Calculated properties

At the PBEsol on r²SCAN+rVV10 geometries level, a shorted FeCAP made of (001)-oriented Pca21 ZrO2 and W(110) electrodes (8 cation planes thick, bcc W strained to fit the film, abrupt single-domain model, polarization counted from cubic fluorite, with 1 O removed for each outermost cation at its top interface, polarized away from the top interface) (remark: not checked against measurements; includes any change in the interface's reconstruction) shows a ΔE vs. stoichiometric interface (ref. O2, 0 K, no correction) of 4.20 eV per O removed.
According to spin-polarized r²SCAN+rVV10 on geometries relaxed without spin, a ferroelectric Pca2_1 ZrO2(001) film sandwiched between Ti-terminated TiN(111) electrodes under short-circuit conditions (8 cation planes thick, rock-salt TiN strained to fit the film, abrupt single-domain model, polarization counted from cubic fluorite, with 1/2 O removed for each outermost cation at its top interface, polarized away from the top interface) (remark: not checked against measurements; includes any change in the interface's reconstruction) has a ΔE vs. stoichiometric interface (ref. O2, 0 K, no correction) of 5.49 eV per O removed.
At the PBEsol on r²SCAN+rVV10 geometries level, a ferroelectric Pca2_1 Hf0.5Zr0.5O2(001) film sandwiched between Ta-terminated TaN(111) electrodes under short-circuit conditions (8 cation planes thick, ordered alloy, rock-salt TaN strained to fit the film, abrupt single-domain model, polarization counted from cubic fluorite, with 1 O removed for each outermost cation at its top interface, polarized toward the top interface) (remark: not checked against measurements; an electrode reconstructed; an electrode reconstructed in the reference capacitor; includes any change in the interface's reconstruction) shows a ΔE vs. stoichiometric interface (ref. O2, 0 K, no correction) of 4.85 eV per O removed.
At the spin-polarized r²SCAN+rVV10 on geometries relaxed without spin level, a ferroelectric Pca2_1 Hf0.5Zr0.5O2(001) film sandwiched between O-terminated IrO2(100) electrodes under short-circuit conditions (8 cation planes thick, ordered alloy, rutile IrO2 strained to fit the film, abrupt single-domain model, polarization counted from cubic fluorite, with 1/2 O removed for each outermost cation at its top interface, polarized away from the top interface) (remark: not checked against measurements; the reference film became distorted at an interface; includes any change in the interface's reconstruction) shows a ΔE vs. stoichiometric interface (ref. O2, 0 K, no correction) of 2.68 eV per O removed.